{"compound": "changchengite (BiIrS)", "system": "evaluated at temperature T = 300 K", "method": "DFT (r2SCAN)", "phonon frequency below which 50% of the heat is carried [cm⁻¹]": 57, "phonon frequency below which 90% of the heat is carried [cm⁻¹]": 92}
{"compound": "SrAu₂GeSe₄", "space_group": "I222", "system": "p-type conduction", "method": "r2SCAN+SOC", "remark": "The undoped crystal's own electrons and holes change the coefficient by 10 μV/K or more up to 10¹⁸ per cm³ at 900 K, and the second set's often at heavier doping and lower temperature too. Those values hang on the gap, and on giving electrons and holes the same relaxation time. r2SCAN usually makes a gap too narrow. HSE06 gives these bands a gap of 1.11 eV", "Seebeck coefficient α for a doping density of 1e+18/cm³ at 300 K [uV/K]": 439, "Seebeck coefficient α for a doping density of 1e+19/cm³ at 300 K [uV/K]": 244, "Seebeck coefficient α for a doping density of 1e+20/cm³ at 300 K [uV/K]": 83, "Seebeck coefficient α for a doping density of 1e+21/cm³ at 300 K [uV/K]": 15}
{"compound": "WO3", "space_group": "P-421m", "method": "DFT (r2SCAN)", "remark": "signs depend on the cell's orientation", "second harmonic generation (SHG) coefficient d14 [pm/V]": -0.44}
{"compound": "Mg₂FeSbO₆", "space_group": "R3", "system": "evaluated at temperature T = 300 K", "method": "r2SCAN+U", "lattice thermal conductivity κL in the a direction [W/(m·K)]": 12, "phonon thermal conductivity along b [W/(m·K)]": 12, "c-axis lattice thermal conductivity [W/(m·K)]": 13}
{"compound": "Ca₆Sn₂ON", "space_group": "Fm3̄m", "method": "PBEsol+SOC", "highest phonon energy ħω_max [meV]": 49}
{"compound": "NiAs-type IrSb", "method": "PBEsol+SOC", "bulk resistivity at room temperature [micro-ohm cm]": 28.0}
{"compound": "Ca₂SnSe₃", "space_group": "Immm", "method": "hybrid DFT (HSE06)", "electronic dielectric constant": 8.69, "real part of the refractive index": 2.95, "n_max − n_min": 0.791, "reflectivity below the band gap": 0.244, "electronic polarizability volume [Å³ per formula unit]": 27.2}
{"compound": "LuCuO₂", "space_group": "R3̄m", "method": "DFT (r2SCAN)", "remark": "without LO-TO splitting", "highest phonon wavenumber at q = 0 (without LO–TO splitting) [cm⁻¹]": 691}
{"compound": "CaY2S4", "space_group": "Fd-3m", "method": "r2SCAN+rVV10", "average self-force constant of Ca [N/m]": 95, "average self-force constant of Y [N/m]": 138, "average self-force constant of S [N/m]": 106}
{"compound": "AlSb (aluminium antimonide)", "space_group": "P4₂/mnm", "method": "r2SCAN+SOC", "remark": "The undoped crystal's own electrons and holes change the coefficient by 10 μV/K or more up to 10¹⁸ per cm³ at 900 K, and the second set's often at heavier doping and lower temperature too. Those values hang on the gap, and on giving electrons and holes the same relaxation time. r2SCAN usually makes a gap too narrow. HSE06 gives these bands a gap of 1.12 eV", "undoped Seebeck coefficient at 600 K in the density-of-states scattering model [uV/K]": -418, "undoped Seebeck coefficient at 900 K in the density-of-states scattering model [uV/K]": -290}
{"compound": "Na₄TiO₄ (sodium orthotitanate)", "space_group": "P1̄", "system": "evaluated at temperature T = 600 K", "method": "DFT (r2SCAN)", "lattice thermal conductivity (kL) [W/(m·K)]": 2.1, "isotopically pure κph [W/(m·K)]": 2.1, "lattice thermal conductivity κL for 100 nm grains [W/(m·K)]": 1.9, "lattice contribution to the thermal diffusivity [mm²/s]": 0.76, "constant-volume heat capacity [MJ/(m³ K)]": 2.81, "heat-capacity-weighted mean anharmonic linewidth relative to frequency (%)": 6.7}
{"compound": "Zn₂Mn₃O₈", "space_group": "C2/m", "method": "r2SCAN+U and HSE06", "frequency of the most intense IR-active phonon [cm⁻¹]": 465, "infrared intensity IIR of the strongest IR-active phonon [km/mol]": 2515, "total IR intensity [km/mol]": 11324, "frequency of the highest polar LO mode [cm⁻¹]": 749}